Computed values

* ZnCd2MgS4 in I-42m: r2SCAN+rVV10 mass density 4.02 g/cm3, E_compound − E_competing phases 26 meV per atom, cohesive energy (E_coh) 3.34 eV per atom
* PbLi2GeS4 in I-42m: r2SCAN+rVV10 elastic shear modulus 23 GPa, Young modulus 59 GPa